DFT results

| formula | symmetry | system | theory | remark | result | experiment |
|---|---|---|---|---|---|---|
| LiNbO3-type LiTaO₃(112̄0) surface | - | 10.4 Å slab | PBE0@PBE | - | valence band maximum below the vacuum level 8.24 eV | - |
| Mo3WO12 | Im-3m | - | r2SCAN | - | ΘD (elastic) 694.7 K | - |
| Ba₂CaB₂O₆(100) surface | C2/m | 4.2 Å slab | PBEsol | - | E_surf 0.93 J m⁻² | - |
| TiVRuC | P3̄m1 | chlorine-for-carbon substitution (next to 6 Ti), 1/8 substitution | PET-OMAD-S (machine-learned potential) | - | energy of substitution 1.61 eV | - |
| W₂Mo₂S₇Te | P3m1 | chlorine-for-sulfur substitution (site 5 of 7), 1/21 substitution | PBEsol | doubtful: it includes the strain energy of another functional's geometry | energy of substitution 1.54 eV | - |
| Al₂TeSe | R3m | 2D form, number of layers: 1 | SevenNet-l3i5+D3(BJ) (machine-learned potential) | - | cleavage energy 0.23 J m⁻² | - |
| CrF₂(001) surface | P2₁/c | 11.8 Å slab | r2SCAN | - | maximum site-projected spin moment 3.841 μ_B | - |
| CoCuSi₂(010) surface | Pmc2₁ | 16.9 Å slab | r2SCAN | - | vacuum work function 3.97 eV | - |
| CuScAsCl | R3m | sheet, 3 layers | r2SCAN | doubtful | vacuum work function 3.62 eV | - |
| Ga₂PSb | R3m | sulfur-for-phosphorus substitution (site 1 of 2), S doping level: 25% | vdW-DF | - | calculated HOMO-LUMO energy gap ΔEHL 0.000 eV | - |
| Ca3Ga8 | Immm | Zn substituting for Ga (site 2 of 4), 12.5% Zn | r2SCAN | - | density of electronic states g(E) within roughly 0.4 eV on either side of the Fermi level 0.314 states/eV per atom | - |
| Sr₆N₂BiSb | Fm3̄m | - | PET-OMAD-S (machine-learned potential) | - | volume 27.3 A^3/atom | - |
| B₂NP | Cm | oxygen-for-nitrogen substitution (site 1 of 3), 1/8 substitution | PBE | - | energy of substitution -1.12 eV | - |
| HfZrVSe6 | - | sheet | MS2 | - | density of electronic states g(E) within roughly 0.4 eV on either side of the Fermi level 0.280 states/eV per atom; spin polarization near the Fermi level 64.51 %; maximum site-projected spin moment 1.362 μ_B | - |
| TiPBr | P3m1 | 2D form, number of layers: 1 | LDA | doubtful | E_vac − E_CBM 4.41 eV | - |
| Sn₃GeSi₂N₈ | Pm | niobium-for-tin substitution (site 1 of 3), 1/6 substitution | PBE | - | a-axis lattice constant 8.386 angstrom; b-axis length 3.201 angstrom; c lattice constant 8.414 angstrom; avg. dopant–NN distance (4 neighbors) 1.988 angstrom; lattice volume change on a per-atom basis 0.326 % | - |
| rock-salt LuS | Fm-3m | (110) surface, 9.4 Å film | PBEsol | - | E_surf 1.27 J m⁻² | - |
| ZnCd₂Hg₃S₃Te₃(010) surface | Cm | 13.0 Å slab | PBEsol | - | valence band maximum below the vacuum level 5.27 eV | - |
| Al₂InGaP₃As | Cm | cadmium-for-aluminum substitution (next to 2 As and 2 P), 1/12 substitution | PBE | - | a-axis lattice constant 13.41 angstrom; b-axis length 4.001 angstrom; c lattice constant 6.960 angstrom; avg. dopant–NN distance (4 neighbors) 2.563 angstrom; lattice volume change on a per-atom basis 0.818 % | - |
| NbMoN2 | P-6m2 | W substituting for Nb, 1 in 8 | r2SCAN+SOC | - | density of electronic states g(E) within roughly 0.4 eV on either side of the Fermi level 0.420 states/eV per atom | - |
| Sn₅SeTe₄ | R3̄m | - | PBEsol | - | a-axis lattice constant 4.402 angstrom; c lattice constant 53.77 angstrom; density 6.532 g/cm3; mean distance to the closest neighbouring atom 3.096 angstrom; shortest nearest-neighbor distance 3.001 angstrom | - |
| MnP-type NiSi(100) surface | - | 7.7 Å slab | PBEsol | - | vacuum work function 4.88 eV | NiSi (Pnma): work function 4.84 eV (approximate value) |
| Zr₂TiPtSi₄ | Pm | neutral silicon vacancy (next to 2 Pt, 2 Si, 2 Ti and 3 Zr), 32-atom host supercell, chemical potentials taken from the elemental phases | PET-OMat-S (machine-learned potential) | - | E_f 0.66 eV | - |
| alpha-Ta2C | P-3m1 | (10-10) surface, 10.7 Å film | r2SCAN | - | E_surf 3.85 J m⁻² | - |